{"formula": "MoO2Br2* + Si* -> MoO2Br* + SiBr* step on the Si-terminated Mo3Si(110) slab", "xc": "harmonic transition-state theory on optB88-vdW//rev-vdW-DF2", "remark": "the same calculation in rev-vdW-DF2 missed its lab check on barriers; the saddle has no imaginary mode on a rigid slab; the barrier may be too low, as DFT didn't follow the whole path", "log10 k_fwd (s⁻¹ per site, unit coverages) at 200 °C": 1.8, "log10 k_fwd (s⁻¹ per site, unit coverages) at 300 °C": 3.7, "log10 k_fwd (s⁻¹ per site, unit coverages) at 400 °C": 5.0, "common logarithm of the rate constant of the back reaction in s⁻¹ per site, at 300 °C and unit coverages": 5.5}
{"formula": "Pca2₁ HfO2 with 6.25% La on cation sites, compensated by vacancies on 1.56% of O sites", "case": "one Hf30La2O63 quasi-random supercell as a single-domain (001) film, equibiaxial strain of -3%, Voigt axes set with 1 on the long axis and 3 on the polarization vector counted from the fluorite structure", "xc": "r2SCAN+rVV10", "remark": "not checked against measurements", "piezoelectric stress constant e31 [C/m²]": -0.74, "piezoelectric stress constant e32 [C/m²]": -1.56, "piezoelectric stress constant e15 [C/m²]": 0.03, "piezoelectric stress constant e24 [C/m²]": 0.73}
{"formula": "exchange reaction NbCl5(g) + AlI3(g) → NbCl4I(g) + AlClI2(g)", "xc": "collision-limit rate theory on CCSD(T)//ωB97X-D3(BJ)", "remark": "not checked against measurements; no saddle was found, and the real rate may be far lower", "base-10 logarithm of an upper limit to the limiting high-pressure rate constant k_∞ in cm³ molecule⁻¹ s⁻¹ at 100 °C": -9.8, "base-10 logarithm of an upper limit to the limiting high-pressure rate constant k_∞ in cm³ molecule⁻¹ s⁻¹ at 200 °C": -9.7, "base-10 logarithm of an upper limit to the limiting high-pressure rate constant k_∞ in cm³ molecule⁻¹ s⁻¹ at 300 °C": -9.7, "base-10 logarithm of an upper limit to the limiting high-pressure rate constant k_∞ in cm³ molecule⁻¹ s⁻¹ at 400 °C": -9.6}
{"formula": "gas-phase EI fragmentation AsCl2Br + e⁻ → [AsCl2]⁺ + Br + 2e⁻", "xc": "B2GP-PLYP-D3(BJ)//ωB97X-D3(BJ)", "remark": "not checked against measurements", "thermochemical threshold at 0 K [eV]": 11.16}
{"formula": "reaction Si(SiH3)2F-SiH3 + H2O (Si-Si cleavage, aqueous, Si cluster model)", "case": "+3 explicit H2O, pure H2O, associative", "xc": "ωB97M-V/C-PCM//B3LYP-D4", "remark": "this method missed its lab check; the change with temperature is unreliable", "log10(k_Eyring/s⁻¹) per bond at 80 °C in pure water": -5.5, "log10(k_Eyring/s⁻¹) per bond at 160 °C in pure water": -3.5}
{"formula": "subsurface interstitial B under the Ru/Si-terminated CsCl-type RuSi(110) surface", "case": "B areal density 1.4 nm⁻², energetically preferred site in the top 2.15 Å of the solid", "xc": "rev-vdW-DF2", "remark": "a host atom moved far off its site", "maximum host-atom displacement Δr_max [Å]": 1.29, "host strain energy E_strain [eV]": 1.90}
{"formula": "reaction TiCl3(NC4H8)(g) + e⁻ → TiCl3⁺(g) + NC4H8(g) + 2e⁻", "case": "ligand: pyrrolidino", "xc": "B2GP-PLYP-D3(BJ)//ωB97X-D3(BJ)", "remark": "not checked against measurements", "thermochemical threshold at 0 K [eV]": 12.19}
{"formula": "reaction CH3C(CH3)CHC(CH3)CH3* → Hdmpd* + H* on Ru(10-15)", "case": "Hdmpd: 2,4-dimethyl-1,3-pentadiene", "xc": "rev-vdW-DF2", "remark": "not checked against measurements", "energy change of the surface reaction, each species adsorbed on its own [eV]": -0.66}